Calculated properties

| compound | space group | system | functional | remark | substitution energy [eV] |
|---|---|---|---|---|---|
| Ta5Cu4Ge4 | P-1, #2 | Nb_Ta defect (11-fold site), substituted fraction x = 1/10 | r2SCAN | - | -0.33 |
| ZrSn4S6Se4 | P3m1, #156 | N_S defect (site 4 of 6), substituted fraction x = 1/18 | HSE06+D3(BJ) | - | 3.36 |
| GaAl2PSb2 | Cm, #8 | As_P defect, substituted fraction x = 1/6 | PET-MAD-S 1.6 (machine-learned potential) | - | 0.08 |
| LaAuS2 | C2/m, #12 | Pr_La defect, substituted fraction x = 1/9 | PET-OMat-S+D3(BJ) (machine-learned potential) | - | 0.35 |
| In8N3As5 | I-4m2, #119 | Sb_As defect (site 2 of 2), substituted fraction x = 1/10 | r²SCAN+SOC | doubtful: it includes the strain energy of another functional's geometry | 0.98 |
| Y2IrSi2 | C2/m, #12 | Mn_Ir defect, substituted fraction x = 1/6 | r²SCAN+rVV10 | doubtful: a missing or small moment may come from starting with too little spin, or none | 1.93 |
| Ba2Sr2Ca3 | R-3m, #166 | Hf_Ca defect (next to 3 Ba, 1 Ca and 4 Sr), substituted fraction x = 1/12 | PBEsol | - | 2.32 |
| NiCuSn4 | P4/mmm, #123 | Cd_Sn defect, substituted fraction x = 1/16 | SOGGA | doubtful: it includes the strain energy of another functional's geometry | 0.00 |
| Zn2SiO5 | Imm2, #44 | B_Si defect, substituted fraction x = 1/4 | r2SCAN | - | 3.43 |
| CdGa5Al5O16 | Cm, #8 | Ge_Ga defect (site 3 of 4), substituted fraction x = 1/5 | MACE-MPA-0 (machine-learned potential) | - | 1.69 |
| LiNbO3-type zinc tin trioxide | - | Ru_Sn defect, substituted fraction x = 1/8 | r2SCAN | doubtful: the run may have ended in a false, metastable or unconverged electronic or spin state | 2.96 |
| Ti3Ni4 | R-3, #148 | Bi_Ti defect, substituted fraction x = 1/12 | r²SCAN+SOC | doubtful: it includes the strain energy of another functional's geometry | 1.53 |
| MgRh2Bi4 | R-3m | Ag substituting for Mg, 1 in 4 | MS-B86bl | doubtful: it includes the strain energy of another functional's geometry | 0.95 |
| 1T-ZrTe2 | P-3m1 | K substituting for Zr, 1 in 9 | HSE06 | doubtful: it includes the strain energy of another functional's geometry | 4.01 |
| BaSr2O | Fd-3m | Hf substituting for Sr, 1 in 16 | rev-vdW-DF2 | doubtful: it includes the strain energy of another functional's geometry | 0.30 |
| CsCl-type ruthenium monoaluminide | - | Mo_Al defect, substituted fraction x = 1/16 | vdW-DF3-opt1 | - | 0.55 |
| GeAs2Te4 | R-3m | B substituting for Ge, 1 in 4 | LDA | doubtful: it includes the strain energy of another functional's geometry | 2.71 |
| Pd13Te3 | Fd-3m, #227 | Cu_Pd defect (next to 1 Te), substituted fraction x = 1/26 | vdW-DF2 | doubtful: it includes the strain energy of another functional's geometry | 0.19 |
| Cs2CaI4 | I4/mmm, #139 | Se_I defect (2-fold site), substituted fraction x = 1/20 | SevenNet-l3i5 (machine-learned potential) | - | 1.80 |
| HfNi2Si2 | I4/mmm, #139 | Cd_Ni defect, substituted fraction x = 1/10 | r²SCAN+rVV10 | - | 2.94 |
| Y4AsSe3 | I4/mmm, #139 | S_Se defect (site 1 of 2), substituted fraction x = 1/12 | PBEsol | - | -0.44 |
| BeHg3Te4 | Amm2 | I substituting for Te (next to 1 Be and 3 Hg), 1 in 16 | r2SCAN | - | 0.29 |
| Ge4SSe3 | P21, #4 | P_S defect, substituted fraction x = 1/4 | r²SCAN+rVV10 | - | 1.61 |
| Sr2La2O5 | Cmce | Hf substituting for La, 1 in 8 | r2SCAN | - | 1.65 |